Calculated properties

Crystal & Space group & Case & Method & Remark & Result & measured \\
\hline
RbHg$_4$P$_2$Bi & No. 166 & - & HSE06 & - & density of states within about 0.2 eV of the Fermi energy 0.149 states/eV per atom & - \\
PbSe & No. 139 & - & r²SCAN & doubtful: it includes the strain energy of another functional's geometry & formation enthalpy -0.68 eV/atom & PbSe (Fm-3m): formation enthalpy = -24.6 kcal/mol (298 K) \\
La2SbTe & R-3m & - & PBEsol & - & formation enthalpy -1.47 eV/atom & - \\
CdZn2SeTe2 & P3m1 & - & PBEsol & - & softest optical mode frequency at q = 0 (negative if unstable) 29.40 cm⁻¹ & - \\
Cs$_2$NaNbSe$_4$ & No. 121 & - & MACE-MPA-0+D3(BJ) (machine-learned potential) & - & formation enthalpy -1.07 eV/atom & - \\
HfTi$_2$SiC$_4$ & No. 156 & -0.8% (0001) biaxial strain & PBEsol+DMFT & - & long-time d-shell moment in the paramagnet (maximum over sites) 0.000 μB; largest instantaneous d-electron local moment 1.477 μB & - \\
Bi$_{2}$In$_{2}$PdAg & No. 22 & - & rev-vdW-DF2 & - & volume per atom 23.7 A^3/atom & - \\
V$_5$Ir & No. 65 & - & SevenNet-0 (machine-learned potential) & - & softest optical mode frequency at q = 0 (negative if unstable) 79.98 cm⁻¹ & - \\